DFT results

SnF4 (001), ligand transfer F* + BCl3 → Cl* + BFCl2, which hands Cl to a top Sn atom (originally bonded to 6 F; already with 2 Cl in place of as many F), cell area 1.65 nm² | rev-vdW-DF2//r²SCAN+rVV10 (remark: not checked against measurements; includes a rearrangement after desorption; the product has a lower form) | desorption energy of the volatile product -0.30 eV
θ-CuAl2 (112)[1-10] STGB containing Mo substituted for Cu, with 1.21 solute atoms per square nanometre | LAK + Landauer transport (remark: the same calculation in r2SCAN missed its lab check on pure metals' clean boundaries; may include another fault beside the boundary; a lower structure may exist; may not be converged) | solute-induced increase in specific grain boundary resistance 0.323 fΩ m² | specific resistance 0.936 fΩ m² | mean electron reflectivity 47.7 % | ballistic Landauer conductance per unit area 0.5097 ×10¹⁵ S/m²